gas-phase ion-pair dissociation e⁻ + BF(NH$_{3}$) → B(NH$_{3}$)⁺ + F⁻ + e⁻ by B2GP-PLYP-D3(BJ)//ωB97X-D3(BJ) (remark: not checked against measurements) => thermochemical threshold energy at 0 K 9.80 eV
zinc-blende GeSi (space group F-43m), Au on Ge's site, ordered model, charge -1 by r2SCAN (remark: rough, as its electronic state depends on the k-points; sensitive to a small gap between the defect's levels) => on-site force constant of Au (softest direction) 8.7 eV/Å², on-site force constant of Au (intermediate direction) 12.1 eV/Å², on-site force constant of Au (stiffest direction) 12.3 eV/Å²